Calculated properties

formula & system & theory & remark & result \\
\hline
amorphous HfO2 & reaction Hf-O + H2 → Hf-H + H-O of one molecule with one Hf-O bond, at one 1.92 Å bond picked for a low transition state, with the attacked Hf bonded to 7 O, and the leaving O to 2 Hf at an angle of 113° to the bond, before the molecule comes & r²SCAN+rVV10 & a learned potential made the glass & net Bader charge of the hafnium atom under attack 2.59 e; Bader charge q(O) of the leaving atom -1.23 e \\
HfSiO$_4$ glass & reaction Hf-O + NH3 → Hf-NH2 + H-O of one molecule with one Hf-O bond, at one 1.97 Å bond picked for a low transition state and for a low product, with the attacked Hf bonded to 6 O, and the leaving O to 2 Hf at an angle of 107° to the bond, before the molecule comes & r²SCAN+rVV10 & a learned potential made the glass & net Bader charge of the hafnium atom under attack 2.64 e; Bader charge q(O) of the leaving atom -1.21 e \\
Hf$_2$Si$_2$O$_5$N$_2$ glass & reaction Hf-O + H2O → Hf-OH + H-O of one molecule with one Hf-O bond, TS, one site selected for low E$_{TS}$: d(Hf–O) = 2.21 Å, CN(attacked Hf) = 6 O, CN(leaving O) = 3 Hf, angles to the bond 99° and 137° & r²SCAN+rVV10 & a learned potential made the glass; other bonds change too; the attacked bond doesn't fully break & net Bader charge of the hafnium atom under attack 2.63 e; Bader charge q(O) of the leaving atom -1.32 e; Bader charge of the oxygen from the molecule -1.32 e; Bader charge q(H) of the transferred atom 0.62 e \\